Crystal & System & Method & Remark & Result \\
\hline
isolated P⁰–Lu⁰ atom pair & lowest electronic state found, classical scattering by the repulsive part of the potential, by centre-of-mass energy & scalar-relativistic MP2 & not checked against measurements; less sure, as one determinant describes the pair poorly & transport cross section at 100 eV 3.93 Å²; transport cross section at 300 eV 2.43 Å²; transport cross section at 1000 eV 1.26 Å² \\
isolated Mo⁰–Au⁰ atom pair & lowest electronic state found, classical scattering by the repulsive part of the potential, by centre-of-mass energy & scalar-relativistic ωB97M-V & not checked against measurements & transport cross section at 100 eV 5.20 Å²; transport cross section at 300 eV 3.42 Å²; transport cross section at 1000 eV 2.02 Å²; transport cross section at 3000 eV 1.13 Å² \\
an isolated pair of neutral Li and Ar atoms & lowest electronic state found, classical scattering by the repulsive part of the potential, by centre-of-mass energy & scalar-relativistic LDA & not checked against measurements & transport cross section at 100 eV 1.66 Å²; transport cross section at 300 eV 0.731 Å²; transport cross section at 1000 eV 0.272 Å²; transport cross section at 3000 eV 0.0868 Å² \\
an isolated pair of neutral N and Br atoms & lowest electronic state found, classical scattering by the repulsive part of the potential, by centre-of-mass energy & scalar-relativistic MP2 & not checked against measurements; less sure, as one determinant describes the pair poorly & transport cross section at 1000 eV 0.669 Å²; transport cross section at 3000 eV 0.292 Å² \\
isolated H⁰–B⁰ atom pair & lowest electronic state found, classical scattering by the repulsive part of the potential, by centre-of-mass energy & scalar-relativistic PBE0 & not checked against measurements & transport cross section at 100 eV 0.352 Å²; transport cross section at 300 eV 0.108 Å²; transport cross section at 1000 eV 0.0223 Å² \\
isolated Mn⁰–Au⁰ atom pair & lowest electronic state found, classical scattering by the repulsive part of the potential, by centre-of-mass energy & scalar-relativistic Hartree-Fock & not checked against measurements & transport cross section at 100 eV 4.60 Å²; transport cross section at 300 eV 2.82 Å²; transport cross section at 1000 eV 1.59 Å²; transport cross section at 3000 eV 0.882 Å² \\
isolated Co⁰–Zn⁰ atom pair & lowest electronic state found, classical scattering by the repulsive part of the potential, by centre-of-mass energy & scalar-relativistic r2SCAN & not checked against measurements & transport cross section at 100 eV 3.45 Å²; transport cross section at 300 eV 2.14 Å²; transport cross section at 1000 eV 1.12 Å²; transport cross section at 3000 eV 0.582 Å² \\
an isolated pair of neutral F and In atoms & lowest electronic state found, classical scattering by the repulsive part of the potential, by centre-of-mass energy & scalar-relativistic r2SCAN & not checked against measurements & transport cross section at 100 eV 3.19 Å²; transport cross section at 300 eV 1.88 Å²; transport cross section at 1000 eV 0.933 Å²; transport cross section at 3000 eV 0.432 Å² \\
isolated Hf⁰–Ta⁰ atom pair & lowest electronic state found, classical scattering by the repulsive part of the potential, by centre-of-mass energy & scalar-relativistic ωB97M-V & not checked against measurements & transport cross section at 100 eV 5.01 Å²; transport cross section at 300 eV 3.40 Å²; transport cross section at 1000 eV 2.07 Å²; transport cross section at 3000 eV 1.24 Å² \\
isolated Kr⁰–Ru⁰ atom pair & lowest electronic state found, classical scattering by the repulsive part of the potential, by centre-of-mass energy & scalar-relativistic r2SCAN & not checked against measurements & transport cross section at 100 eV 4.68 Å²; transport cross section at 300 eV 3.00 Å²; transport cross section at 1000 eV 1.64 Å²; transport cross section at 3000 eV 0.858 Å² \\
isolated Zr⁰–Cd⁰ atom pair & lowest electronic state found, classical scattering by the repulsive part of the potential, by centre-of-mass energy & scalar-relativistic PBE0 & not checked against measurements & transport cross section at 100 eV 5.05 Å²; transport cross section at 300 eV 3.17 Å²; transport cross section at 1000 eV 1.81 Å²; transport cross section at 3000 eV 0.968 Å² \\
isolated Au⁰–Pb⁰ atom pair & lowest electronic state found, classical scattering by the repulsive part of the potential, by centre-of-mass energy & scalar-relativistic PBE0 & not checked against measurements & transport cross section at 100 eV 6.21 Å²; transport cross section at 300 eV 4.15 Å²; transport cross section at 1000 eV 2.45 Å²; transport cross section at 3000 eV 1.41 Å² \\
an isolated pair of neutral Nb and Pd atoms & lowest electronic state found, classical scattering by the repulsive part of the potential, by centre-of-mass energy & scalar-relativistic ωB97M-V & not checked against measurements & transport cross section at 100 eV 4.58 Å²; transport cross section at 300 eV 3.04 Å²; transport cross section at 1000 eV 1.78 Å²; transport cross section at 3000 eV 0.956 Å² \\
an isolated pair of neutral Ru and Cs atoms & lowest electronic state found, classical scattering by the repulsive part of the potential, by centre-of-mass energy & scalar-relativistic r2SCAN & not checked against measurements & transport cross section at 100 eV 5.38 Å²; transport cross section at 300 eV 3.53 Å²; transport cross section at 1000 eV 1.98 Å²; transport cross section at 3000 eV 1.08 Å² \\
an isolated pair of neutral Ni and Ba atoms & lowest electronic state found, classical scattering by the repulsive part of the potential, by centre-of-mass energy & scalar-relativistic CCSD(T) & not checked against measurements & transport cross section at 100 eV 4.20 Å²; transport cross section at 300 eV 2.75 Å²; transport cross section at 1000 eV 1.57 Å²; transport cross section at 3000 eV 0.832 Å² \\
isolated Al⁰–Ru⁰ atom pair & lowest electronic state found, classical scattering by the repulsive part of the potential, by centre-of-mass energy & scalar-relativistic MP2 & not checked against measurements & transport cross section at 100 eV 3.58 Å² \\